DFT results

BaScAuSe3 (P21/m), (010) surface, 6.1 Å slab; HSE06; mean distance to the nearest neighbour 2.633 Å; distance between the film's outermost nuclei 5.119 Å; shortest distance between two atoms 2.456 Å
Sr2Ga3 (Cmcm); HSE06; volume 28.4 Å³/atom
Ti2Co3Al2 (R3m), (11-20) surface, 4.1 Å slab; PBEsol; density of states within about 0.2 eV of the Fermi level 1.161 states/eV per atom; spin polarisation near the Fermi level -16.46 %; largest spin moment on one atom 1.417 μB
Ca3Pd2Au (Cmmm), neutral C_i, 24-atom cell, chemical potentials of the pure elements; TM (remark: doubtful: it includes the strain energy of another functional's geometry); formation energy 1.87 eV
Ba4RhP (P-1); LDA; density of states within about 0.4 eV of the Fermi level 0.593 states/eV per atom
HfTiAuCu (P4mm), (110) surface, 6.9 Å slab; HISS; density of states within about 0.2 eV of the Fermi level 0.425 states/eV per atom
Ta5Sn (Cmmm); PBEsol; volume 18.1 Å³/atom
hexagonal Laves phase CeOs2; r2SCAN; density of states within about 0.4 eV of the Fermi level 1.526 states/eV per atom
Zr3GeO8 (I-42m), Mo_Ge, substituted fraction x = 1/4; PBEsol (remark: doubtful: differences from other cells or methods may come from unequal k-meshes, smearings or other settings); largest spin moment on one atom 1.089 μB
UO2Cl, sheet; PBEsol; net magnetic moment 0.25 μB/atom
PdNi2 (Immm), Pt_Ni, dopant: Pt, 25%; WC; density of states within about 0.4 eV of the Fermi level 1.474 states/eV per atom; spin polarisation near the Fermi level -50.77 %; net spin moment of the cell 3.133 μB; largest spin moment on one atom 0.814 μB
D019 Ti3Sn, Ir_Sn, substituted fraction x = 1/6; r2SCAN; lattice constant a 5.812 Å; lattice constant c 4.785 Å; mean distance from the doped site to its 12 nearest neighbours 2.850 Å; change in volume per atom -1.871 %
Hf4Ni3P8 (P-4m2); HSE06; density of states within about 0.4 eV of the Fermi level 0.241 states/eV per atom
SnGePb5Si (P222); PET-OMAD-S (machine-learned potential) (remark: doubtful: the cell and its end members may not have kept one structure); energy of mixing from SnGeSi6 and SnGePb6 in the P-42m structure 86.89 meV/atom
Ta2InSe2S2 (Imm2), (100) surface, 8.5 Å slab; r2SCAN; density of states within about 0.2 eV of the Fermi level 0.331 states/eV per atom
EuH2C2O6 (Amm2), Si_C (site 1 of 3), substituted fraction x = 1/8; r2SCAN; net spin moment of the cell 24 μB; largest spin moment on one atom 5.908 μB
Cs2PdAuO4 (Amm2), (010) surface, 13.0 Å slab; r2SCAN; density of states within about 0.2 eV of the Fermi level 0.726 states/eV per atom
HfPd2P2 (P-3m1); WC; density of states within about 0.4 eV of the Fermi level 0.546 states/eV per atom
Cs4CrSe2S2 (C2); r2SCAN (remark: doubtful); mean electron effective mass 2.30 m_e
ZrTaAlC (Imm2); LDA; density of states within about 0.4 eV of the Fermi level 0.334 states/eV per atom
Ga5AsNSb3 (Cm); SevenNet-0 (machine-learned potential); highest zone-centre vibration of the computed cell 340.2 cm⁻¹
TaMo3SeS5Te2 (Cm); r2SCAN (remark: doubtful: it includes the strain energy of another functional's geometry); energy of mixing from TaMo3Se6Te2 and TaMo3S6Te2 in the Cm structure -7.238 meV/atom
Zr2Ti3Ni2 (C2/m), (110) surface, 14.3 Å film; r2SCAN; work function 3.83 eV
sulvanite-type Cu3VTe4, Ti_V, substituted fraction x = 1/4; r2SCAN; calculated widest gap near the Fermi level 0.775 eV; calculated gap between filled and empty levels 0.000 eV
YScCu2O2Se2 (P4mm), La_Y, substituted fraction x = 1/4; PET-OMat-S (machine-learned potential); substitution energy 0.04 eV
Pb5SSe3Te (Cm), neutral Pb-on-Se antisite (site 3 of 3), 30-atom cell; HSE06 (remark: doubtful: the moment doesn't fit the electron count, so bands are partly filled on this k-mesh); net spin moment of the cell 1.5 μB; largest spin moment on one atom 0.290 μB
HgBiAs (P3m1); PBEsol (remark: without LO-TO splitting); highest zone-center phonon frequency 142 cm-1
TaMnTe2, neutral Te_Mn in a sheet, 32 atoms per supercell; r2SCAN (remark: doubtful); work function 4.42 eV
In2AsSb (C2/m), (010) surface, 10.1 Å slab; PBEsol; density of states within about 0.2 eV of the Fermi level 0.319 states/eV per atom
UCu2Si2 (I4/mmm), (100) surface, 3.9 Å slab; PBEsol+SOC; work function 4.10 eV
Ba2Sr2Ca3 (P-1); r2SCAN-L; density of states within about 0.2 eV of the Fermi level 1.370 states/eV per atom
Ta3W4Mo (P4/mmm), Zr substituting for Ta (site 2 of 2), 1 in 12; r2SCAN+SOC; density of states within about 0.4 eV of the Fermi level 0.585 states/eV per atom